Calculated properties

* InAl7N8 [Cm], Mo on Al's site, an ordered alloy, on the 4b site with 4 N neighbours at a mean 1.90 Å: DD-RSH-CAM (remark: less sure for a partly filled d or f shell) (-1/0) acceptor level above the valence band 4.58 eV, (-1/0) acceptor level below the conduction band 0.64 eV
* Cl in place of one Mo atom 1.5 Å below the Si-terminated Mo3Si(110) surface, Cl relaxes off the site: BEEF-vdW on rescaled rev-vdW-DF2 geometries (remark: the same calculation in rev-vdW-DF2 missed its lab check on pure metals; metastable, as the impurity lies lower away from the site) E_sub (Cl from HCl(g) − ½H2(g), Mo to Mo(s)) 2.34 eV, energy change on moving the impurity to this site from an equivalent site 4.1 Å below the surface -2.24 eV
* bare Cu2O(111) surface, ordered monolayer of the sulfonic acid C18H38O3S (R-SO3H → RSO3* + H*, R = octadecyl, H* on a surface anion), surface density 3.23 molecules per nm², 1 in each cell: r2SCAN+rVV10 on rev-vdW-DF2 geometries (remark: this kind of calculation missed its lab check; such changes were mostly too negative; a non-stoichiometric surface may be more stable; includes a rearrangement of the surface) coating-induced work function change Δφ from the vacuum level shift under flat-band conditions -0.89 eV
* Cu [No. 225], Al_Cu-N_i pair, 108-site cell, d_pair = 3.23 Å, 3 host neighbors in common, CN(N–Cu) = 6: r2SCAN meta-GGA d_min(N-Cu) 1.90 angstrom